Simulation summary

| Crystal | Space group | System | Functional | Remark | Result |
|---|---|---|---|---|---|
| surface reaction Ru(cyclo[CCH2CH2CHCHCH2CH2CH])(CH2CHCH2)2_ads → Ru(CH2CHCH2)2_ads + cyclo[CCH2CH2CHCHCH2CH2CH]_ads on Ru(0001) | - | - | rev-vdW-DF2 | this method missed its lab check; the barrier may be far too high, as the path may not begin at the reactant's lowest pose | activation barrier from the adsorbed reactant 0.79 eV |
| vacancy-compensated B-doped Pca2₁ Hf0.5Zr0.5O2, B on 6.25% of cation sites and vacancies on 1.56% of O sites | - | stress-free, Hf15Zr15B2O63 SQS supercell, one configuration | LDA | not checked against measurements; uncertain, as one strain is very soft | Hill bulk modulus 211 GPa; Hill shear modulus 93 GPa |
| C vacancy near the interface of SiO2 on 4H-SiC(11-20) | - | 0.8 Å into the 4H-SiC from interface 2, at a site bonded to 1 O + 3 Si | HSE06 | one site in one model; the defect moves or rebonds away from this site | net spin moment (charge state +2) 0.00 μB; shortest distance across the vacancy, O-Si (charge state +2) 1.79 Å |
| H-transfer step from adsorbed CHCHCHC to the Ir(211) surface, CHCHCHC* → CCHCHC* + H* | - | - | harmonic transition-state theory on r2SCAN+rVV10//rev-vdW-DF2 | the same calculation in rev-vdW-DF2 missed its lab check on barriers; the barrier may be far too high, as the path may not begin at the reactant's lowest pose | log10 of the forward rate constant in s⁻¹ (200 °C) 7.8; log10 of the forward rate constant in s⁻¹ (300 °C) 8.8; log10 of the forward rate constant in s⁻¹ (400 °C) 9.5; log10 of the backward rate constant in s⁻¹ (300 °C, per site at unit coverages) 6.6 |
| methylated a-SiO2 representing SiOCH, with surface densities of 2.8 nm⁻² for Si-CH3 and 1.4 nm⁻² for OH | - | inhibitor layer of (3-aminopropyl)triethoxysilane (bound by APTES + H* → SiC7H18NO2* + C2H6O), simulation cell cross-section 1.45 nm² | optB88-vdW//r2SCAN+rVV10 | r2SCAN+rVV10 missed its lab check on layers' densities and losses; another form might fill its gaps; one patch of a glass that a learned potential made; the slab may have a lower form; this layer may not form | saturation coverage (until sites run out or further molecules gain over 0.6 eV less than the first) 0.7 molecules per nm² |
| clean TiN(100) surface | - | ordered monolayer of the phosphonic acid C4H11O3P (R-PO(OH)2 → RPO3* + H2, R = butyl), grafting density 3.74 molecules/nm², 1 per simulation cell | rev-vdW-DF2 | this kind of calculation missed its lab check | monolayer thickness (from the uncoated surface's top atom to the molecules', not counting H) 6.6 Å |
| reaction of NbF5 with HCOOH to form Nb(HCOO)F4 and HF in the gas phase | - | - | transition-state theory with Eckart tunneling on CCSD(T)//ωB97X-D3(BJ) | the same calculation in ωB97M-V missed its lab check on rates; overstated, as the saddle lies below the reactants; its basis overbinds saddles with such heavy atoms, so the barrier is probably too low | log10 of the rate constant in cm³ molecule⁻¹ s⁻¹ (100 °C, high-pressure limit) -14.0; log10 of the rate constant in cm³ molecule⁻¹ s⁻¹ (200 °C, high-pressure limit) -14.1; log10 of the rate constant in cm³ molecule⁻¹ s⁻¹ (300 °C, high-pressure limit) -14.2; log10 of the rate constant in cm³ molecule⁻¹ s⁻¹ (400 °C, high-pressure limit) -14.1 |
| otherwise H-covered Si(001)-2×1 | - | band of the symmetric Si-H stretch of SiH3 bonded to Si (one mode per cell) at the reacting site after the step Si2H6(g) → Si2H5* + H* (at the two atoms of one dimer (bare Si and bare Si)), 2.4 nm² cell | PBEsol | not checked against measurements; the product may have lower forms | infrared intensity (per cell, field normal to the surface) 0.8 km/mol |
| (0001)-oriented wurtzite-phase ZnO, surface-hydroxylated to 5.6 bridging OH groups/nm² | - | Cl atom (in Cl3Si; bonded to Si; one of 3 alike) of reacted SiCl4 (split into Cl3Si (on O) and Cl (on Zn)), surface coverage 0.92 nm⁻² | HSE06 ΔSCF on r2SCAN+rVV10 geometries | its lab check passed, but had no case like this; the slab has an unscreened polarization field; the slab's own field lowers the top's lines by roughly 0.2 eV against the substrate's; other products may be lower | core-level Cl 2p3/2 binding energy (from the vacuum level of the adsorbate-free surface, calibrated to one measured line) 203.59 eV |
| amorphous In-Zn oxide (In:Zn = 2:1) | - | O atom (bonded to 3 In and 1 Zn; 3.02 Å from the defect) at an O vacancy holding one H (charge +1; as H on metal; the missing O was bonded to 3 In and 1 Zn; nearest metals Zn at 1.8 Å, In at 2.1 Å, In at 2.3 Å, In at 2.6 Å and In at 3.4 Å) | LAK on r2SCAN geometries | such values missed their lab check; a learned potential made the glass | quadrupole coupling C_Q of ¹⁷O 3.08 MHz |
| gaseous BH2(SiH3) | - | - | PBE0-D3(BJ) | - | B-H distance (centre to ligand) 1.195 Å; B-Si distance (centre to ligand) 2.008 Å; intrinsic atomic orbital charge on the central B -0.21 e; Bader charge on the central B 0.67 e |
| Mo(100) slab with a single W-for-Mo substitution at 4.6 Å depth | - | - | r2SCAN+rVV10 on rescaled rev-vdW-DF2 geometries | the same calculation in rev-vdW-DF2 missed its lab check on pure metals | substitution energy (W taken from solid W, Mo returned to solid Mo) 0.02 eV |
| GaSb | - | Mg replacing Ga (Mg(Ga)), q = -1, defect density 1×10²⁰ cm⁻³, without phonon-carrier scattering | PBEsol (partly with r2SCAN force constants) + T-matrix and Boltzmann transport | the same calculation in r2SCAN missed its lab check on dopants that give free carriers; the defect's scattering is probably a little low; the host's gap nearly or wholly closes in this functional | mean phonon-defect scattering rate from the force-constant change alone (0.5 THz) 0.12 ns⁻¹; mean phonon-defect scattering rate from the force-constant change alone (1 THz) 6.3 ns⁻¹; mean phonon-defect scattering rate from the force-constant change alone (1.5 THz) 56 ns⁻¹; mean phonon-defect scattering rate from the force-constant change alone (2 THz) 33 ns⁻¹; mean phonon-defect scattering rate from the force-constant change alone (3 THz) 2.9 ns⁻¹ |
| gas-phase reaction In(OtBu)3 + NH3 → In(NH2)(OtBu)2 + tBuOH | - | - | transition-state theory on r2SCAN-D4//PBE0-D3(BJ) | not checked against measurements; the saddle lies below the separated products; the reactants first form a complex; the barrier from the reactants' complex may be much higher | log10 of the rate per molecule in s⁻¹ under 100 Pa of the co-reactant (200 °C) 6.2; log10 of the rate per molecule in s⁻¹ under 100 Pa of the co-reactant (300 °C) 6.2; log10 of the rate per molecule in s⁻¹ under 100 Pa of the co-reactant (400 °C) 5.7 |
| gaseous Ta(NtBu) | - | name: (tert-butylimido)tantalum | r2SCAN-D4//ωB97X-D3(BJ) | not checked against measurements; a ground state's spin is unsure | adiabatic ionization energy 6.64 eV |
| amorphous Si3N4 | - | reaction Si-N + H2 → Si-H + H-N of one molecule with one Si-N bond, at one 1.75 Å bond picked as typical, with the attacked Si bonded to 4 N, and the leaving N to 3 Si at angles of 113° and 123° to the bond, with the molecule beside it, before it reacts | r2SCAN+rVV10 | a learned potential made the glass | Bader charge of the attacked Si 3.08 e; Bader charge of the leaving N -2.32 e; Bader charge of the molecule's attacking H -0.03 e; Bader charge of the transferred H -0.01 e |
| gaseous AlMe2(tBu) | - | name: (tert-butyl)dimethylaluminium | CCSD(T)//ωB97X-D3(BJ) | - | vertical ionization energy 8.63 eV; adiabatic ionization energy 7.78 eV |
| model Ru native oxide: disordered RuO2 overlayer on Ru(0001), 3.8 OH per nm² | - | reaction Ru(tmm)(CO)3 → Ru(tmm)(CO)2* + CO (Ru(tmm)(CO)3 = tricarbonyl(trimethylenemethane)ruthenium) at a full inhibitor layer of bis(dimethylamino)dimethylsilane (bound by SiMe2(NMe2)2 + H* → SiC4H12N* + C2H7N; 1.9 per nm²), less one molecule per cell,, 1.57 nm² supercell, gas pressure 10 Pa | transition-state theory on rev-vdW-DF2//r2SCAN+rVV10 | not checked against measurements; an unconfirmed saddle; its electronic state is in doubt; one patch of a glass that a learned potential made; with estimated vibrations | log10 of the rate constant of the reaction from the adsorbed state in s⁻¹ (250 °C) -2.0 |
| Zr-doped wurtzite GaN with Zr on 18.8% of cation sites and charge-compensating vacancies on 6.25% of cation sites | - | stress-free, Ga36Zr9N48 SQS supercell, one configuration | LDA | not checked against measurements | electromechanical coupling kt² 1.5 % |
| two-atom system of uncharged Co and Mo in free space | - | lowest electronic state found, positive when Mo carries the partial positive charge | scalar-relativistic r2SCAN | - | dipole moment (2 Å apart) 1.03 D |
| amorphous In-Ga-Zn oxide (In:Ga:Zn = 5:1:6) | - | Zn atom (bonded to 4 O at 1.86 to 2.19 Å), defect-free, quenched sample 1 | LAK on r2SCAN geometries | such values missed their lab check; a learned potential made the glass | quadrupole coupling C_Q of ⁶⁷Zn 37.4 MHz |
| gas-phase abstraction WH2Cp2 + NH2 → WHCp2 + NH3 | - | - | ωB97X-D3(BJ) | - | W-H distance (reacting bond in the first reactant) 1.70 Å; W-H Mayer bond order (reacting bond in the first reactant) 0.90; Hirshfeld charge on the W in the first reactant 0.17 e |
| gaseous Ga(NH3) | - | name: amminegallium | binary-encounter-Bethe (BEB) theory on Hartree-Fock orbitals with an ωB97M-V threshold | not checked against measurements | peak total electron-impact ionization cross section 8.04 Å²; electron energy at the peak of the ionization cross section 53 eV |
| 4H-SiC | - | Li replacing C (Li(C)), 4H phase, Li displaced from the quasi-cubic C site into an interstitial-vacancy-like geometry, -1 charge state, 1×10²⁰ defects per cm³, without phonon-electron scattering, isotropic average | PBEsol (partly with r2SCAN force constants) + T-matrix and Boltzmann transport | the same calculation in r2SCAN missed its lab check on dopants that give free carriers; the defect's scattering is probably a little low; from a small supercell, whose images affect the defect strongly | lattice thermal conductivity at 300 K (with only the defect's force-constant change) 179 W/(m K) |
| gaseous HfMeCl | - | name: chloro(methyl)hafnium | ωB97M-V//ωB97X-D3(BJ) | - | Hf 6s share of the orbital emptied by vertical ionization 54 %; Hf 5d share of the orbital emptied by vertical ionization 37 %; share of the orbital emptied by vertical ionization that lies outside the free atoms' occupied shells 6 %; root-mean-square radius of the orbital emptied by vertical ionization 1.8 Å |
| zinc-blende AlP | F-43m, cubic | Mo replacing Al (Mo(Al)) | r2SCAN with HSE06 band edges | such peaks were too low in GaN | emission peak if radiative (hole capture at charge 0) 1.37 eV |
| free-standing (010) slab of polar orthorhombic (Pca21) Hf0.5Zr0.5O2 with 6 cation layers | - | polar axis: c, cation order: alternating Hf/Zr planes, cell: 1×2, adsorbates: none | r2SCAN+rVV10 | not checked against measurements; it may have no barrier to the lower form; only metastable | mean bond length in cation layer 1 (counted from the surface, mean of both faces) 2.080 Å; mean bond length in cation layer 2 (counted from the surface, mean of both faces) 2.137 Å; mean bond length in cation layer 3 (counted from the surface, mean of both faces) 2.144 Å |
| MoSi2 | I4/mmm | Sn on Mo's site | PBEsol + defect scattering theory | not checked against measurements; only the initial slope, as a whole at.% may add far less; may not be converged with the cell's size | residual resistivity in the dilute limit (averaged over directions) 283 μΩ cm per at.% |
| Ga2O3 in the amorphous phase | - | Ga atom (neighbours O at 1.82, 1.85, 1.88 and 1.88 Å; nearest metal Ga at 2.87 Å; 4.81 Å from the defect) at interstitial H (charge 0; as a hydroxyl; nearest metals Ga at 2.1 Å, Ga at 2.4 Å, Ga at 2.6 Å, Ga at 2.9 Å and Ga at 3.4 Å) | r2SCAN | not checked against measurements; a learned potential made the glass; this method's Ga and In couplings were 30 to 70% too small in two measured radicals; the isotropic part lacks core polarization; this form is never the stable one in HSE06 | isotropic ⁶⁹Ga hyperfine coupling 46.5 MHz; principal ⁶⁹Ga hyperfine value (smallest in size) 43.3 MHz; principal ⁶⁹Ga hyperfine value (middle in size) 43.5 MHz; principal ⁶⁹Ga hyperfine value (largest in size) 52.7 MHz |
| layered hexagonal (held flat) AlN with Gd on 16.7% of the cation sites | - | clamped to the wurtzite phase's (0001) plane at 0% biaxial strain, one quasi-random Al40Gd8N48 cell | r2SCAN+rVV10 | - | volume per cation site 21.50 Å³; c/a ratio 1.477; mean in-plane stress (positive if tensile) -23.4 GPa |
| gas-phase reaction SeBr2 + H2O → SeBr(OH) + HBr | - | - | r2SCAN-D4//PBE0-D3(BJ) | not checked against measurements | reaction enthalpy at 298 K 60.0 kJ/mol |
| monoclinic HfO2 | - | Ti replacing Hf (Ti(Hf)), charge -2, spin 1, about C1 symmetry, nucleus: O with 2 Hf at 1.97 to 2.04 Å and 1 Ti at 2.14 Å, 2.14 Å from the atom with the most spin | HSE06 | - | isotropic ¹⁷O hyperfine coupling a 3.25 MHz; axial ¹⁷O hyperfine coupling b (A∥ = a + 2b) -0.52 MHz; quadrupole coupling eQVzz/h of ¹⁷O 0.53 MHz; field-gradient asymmetry η 0.70; net spin on the atom (in its Voronoi cell) 0.043 electrons; net s spin on the atom (in its PAW sphere) -0.001 electrons |